## Cr3CoAs4 in P2/m
DFT-PBEsol results
total magnetic moment per atom: 0.85 μB/atom